DFT results

Crystal & System & Theory & Remark & Result \\
\hline
am-InGaZnO$_{4}$ & Ga atom (bonded to 4 O; 3.79 Å from the defect) at an O vacancy (charge 0; the missing O was bonded to 1 In and 2 Zn; nearest metals Zn at 1.9 Å, In at 1.9 Å, Zn at 2.3 Å, Ga at 2.8 Å and Ga at 3.0 Å) & HSE06 on r²SCAN geometries & such values missed their lab check; a learned potential made the glass & ⁷¹Ga C_Q 11.3 MHz \\
α-cristobalite SiO$_{2}$(101) with a single-silanol density of 4.9 nm⁻² & band of the bend of OH bonded to Si (mixed with the Si-O stretch of OH bonded to Si; the lower in wavenumber of 2 such; 2 modes per cell) at the reacting site before the step O-H* + MoOCl4 → O-MoOCl3* + HCl, simulation cell of 1.6 nm² & DFT (PBEsol) & such values missed their lab check in r2SCAN+rVV10 & intensity-weighted mean harmonic frequency 923 cm^-1 \\
W(CO)$_{6}$ on chlorinated m-HfO$_{2}$($\bar{1}$11) with 2.3 on-top and 6.9 bridge-bonded Cl per nm² & coverage 0.76 × 10¹⁴ cm⁻², molecular state & RPBE-D3//r²SCAN+rVV10 & not checked against measurements & adsorption energy (negative if bound) -0.46 eV \\